Formula, Case, Method, Remark, Initial-state zinc 1s core-electron binding energy minus its mean value in the film without defects [eV], "Zn 1s binding energy shift in the initial-state approximation, relative to the same atom without the defect [eV]"
amorphous In-Zn oxide (In:Zn = 1:3), "Zn atom (bonded to 4 O; to 5 O without the defect; 2.14 Å from the defect) at an O vacancy holding one H (charge -1; as H on metal; the missing O was bonded to 1 In and 3 Zn; nearest metals Zn at 1.3 Å, In at 2.0 Å, Zn at 2.1 Å, Zn at 2.3 Å and Zn at 3.1 Å)", DFT (r2SCAN), "not checked against measurements; a learned potential made the glass; it may ionize in a larger cell; metals trap two of the electrons, and in HSE06 such forms are almost never as stable as charge +1; without the cell's charged background, about 0.2 eV higher per unit of positive charge; with the core hole its sign may differ", 0.18, 0.59
"indium zinc oxide (amorphous, 1 In per 2 Zn)", "Zn atom (bonded to 4 O; 3.31 Å from the defect) at interstitial H (charge -1; as H on metal; nearest metals Zn at 1.6 Å, In at 1.8 Å, Zn at 2.3 Å, Zn at 3.3 Å and In at 3.4 Å)", DFT (r2SCAN), "not checked against measurements; a learned potential made the glass; usually not the lowest form at this charge; without the cell's charged background, about 0.2 eV higher per unit of positive charge; with the core hole its sign may differ", -0.40, 0.04
amorphous Ga-Zn oxide (Ga:Zn = 1:1), "Zn atom (bonded to 4 O; 3.87 Å from the defect) at an O vacancy holding one H (charge -1; as H on metal; the missing O was bonded to 1 Ga and 3 Zn; nearest metals Zn at 1.7 Å, Ga at 1.7 Å, Zn at 1.8 Å, Zn at 2.1 Å and Zn at 3.7 Å)", DFT (r2SCAN), "not checked against measurements; a learned potential made the glass; it may ionize in a larger cell; metals trap two of the electrons; without the cell's charged background, about 0.2 eV higher per unit of positive charge; with the core hole its sign may differ", -0.01, -0.02
amorphous Ga-Zn oxide (Ga:Zn = 1:2), "Zn atom (neighbours O at 1.89, 1.98 and 1.99 Å; nearest metal Zn at 2.72 Å; 2.09 Å from the defect) at an O vacancy (charge +2; the missing O was bonded to 1 Ga and 3 Zn; nearest metals Zn at 2.1 Å, Ga at 2.3 Å, Zn at 2.5 Å, Zn at 2.7 Å and Zn at 2.9 Å)", DFT (r2SCAN), "not checked against measurements; a learned potential made the glass; includes a lasting rearrangement of the glass; without the cell's charged background, about 0.2 eV higher per unit of positive charge; with the core hole its sign may differ", 0.95, 0.92
non-crystalline In–Ga–Zn oxide with [In]:[Ga]:[Zn] = 5:1:6, "Zn atom (bonded to 4 O; 3.53 Å from the defect) at an O vacancy with one H 2.7 Å away (charge -1; as H on metal; the missing O was bonded to 2 In and 2 Zn; the metals nearest to the vacant site are In at 1.7 Å, Zn at 1.9 Å, In at 2.0 Å, Zn at 2.7 Å and Ga at 3.6 Å)", DFT (r2SCAN), "not checked against measurements; a learned potential made the glass; it may ionize in a larger cell; metals trap two of the electrons, and in HSE06 such forms are almost never as stable as charge +1; without the cell's charged background, about 0.2 eV higher per unit of positive charge; with the core hole its sign may differ", 0.91, 0.01
"indium zinc oxide (amorphous, 2 In per 1 Zn)", "Zn atom (bonded to 4 O; 3.64 Å from the defect) at an O vacancy holding one H (charge -1; as H on metal; the missing O was bonded to 3 In; nearest metals In at 1.8 Å, In at 2.0 Å, In at 3.0 Å, In at 3.5 Å and Zn at 3.5 Å)", DFT (r2SCAN), "not checked against measurements; a learned potential made the glass; it may ionize in a larger cell; metals trap two of the electrons, and in HSE06 such forms are almost never as stable as charge +1; includes a lasting rearrangement of the glass; without the cell's charged background, about 0.2 eV higher per unit of positive charge; with the core hole its sign may differ", -0.01, 0.02
non-crystalline In–Ga–Zn oxide with [In]:[Ga]:[Zn] = 1:1:2, "Zn atom (bonded to 4 O; 2.25 Å from the defect) at an O vacancy holding two H (charge +2; as one H on metal and a hydroxyl; the missing O was bonded to 2 In and 2 Zn; nearest metals Zn at 1.9 Å, In at 2.2 Å, In at 2.5 Å, Zn at 2.6 Å and Ga at 3.3 Å)", DFT (r2SCAN), "not checked against measurements; a learned potential made the glass; without the cell's charged background, about 0.2 eV higher per unit of positive charge; with the core hole its sign may differ", 0.55, 0.62
low-density a-InGaZnO4 model with ρ = 5.24 g·cm⁻³, "Zn atom (neighbours O at 1.94, 2.05 and 2.09 Å; H at 1.54 Å; nearest metal Ga at 2.70 Å; 1.54 Å from the defect) at an O vacancy with one H 2.5 Å away (charge -1; as H on metal; the missing O was bonded to 2 In and 2 Zn; the metals nearest to the vacant site are In at 1.7 Å, Zn at 1.8 Å, In at 2.1 Å, Zn at 2.3 Å and Ga at 3.4 Å)", DFT (r2SCAN), "not checked against measurements; a learned potential made the glass; it may ionize in a larger cell; metals trap two of the electrons, and in HSE06 such forms are almost never as stable as charge +1; without the cell's charged background, about 0.2 eV higher per unit of positive charge; with the core hole its sign may differ", -0.10, -0.04
"indium zinc oxide (amorphous, 5 In per 1 Zn)", "Zn atom (bonded to 4 O; 3.41 Å from the defect) at an O vacancy holding one H (charge +1; as H on metal; the missing O was bonded to 4 In; nearest metals In at 2.0 Å, In at 2.4 Å, In at 2.4 Å, In at 2.9 Å and In at 3.4 Å)", DFT (r2SCAN), "not checked against measurements; a learned potential made the glass; without the cell's charged background, about 0.2 eV higher per unit of positive charge; with the core hole its sign may differ", 0.14, 0.11
non-crystalline In–Ga–Zn oxide with [In]:[Ga]:[Zn] = 2:3:1, "Zn atom (bonded to 4 O; 3.46 Å from the defect) at an O vacancy (charge +2; the missing O was bonded to 1 In and 2 Ga; nearest metals Ga at 2.4 Å, In at 2.5 Å, Ga at 3.4 Å, In at 3.4 Å and Ga at 3.4 Å)", DFT (r2SCAN), "not checked against measurements; a learned potential made the glass; includes a lasting rearrangement of the glass; without the cell's charged background, about 0.2 eV higher per unit of positive charge; with the core hole its sign may differ", 0.14, -0.08
"gallium zinc oxide (amorphous, 1 Ga per 5 Zn)", "Zn atom (bonded to 4 O; 3.38 Å from the defect) at interstitial H (charge -1; as a hydroxyl; nearest metals Zn at 2.3 Å, Zn at 2.5 Å, Zn at 2.8 Å, Zn at 3.0 Å and Zn at 3.4 Å)", DFT (r2SCAN), "not checked against measurements; a learned potential made the glass; metals trap two of the electrons, and in HSE06 such forms are almost never as stable as charge +1; includes a lasting rearrangement of the glass; without the cell's charged background, about 0.2 eV higher per unit of positive charge; with the core hole its sign may differ", 0.04, 0.08
non-crystalline In–Ga–Zn oxide with [In]:[Ga]:[Zn] = 3:1:1, "Zn atom (bonded to 4 O; 3.57 Å from the defect) at an O vacancy (charge +2; the missing O was bonded to 3 In; nearest metals In at 2.2 Å, In at 2.5 Å, In at 3.1 Å, Ga at 3.5 Å and In at 3.5 Å)", DFT (r2SCAN), "not checked against measurements; a learned potential made the glass; without the cell's charged background, about 0.2 eV higher per unit of positive charge; with the core hole its sign may differ", 0.10, -0.05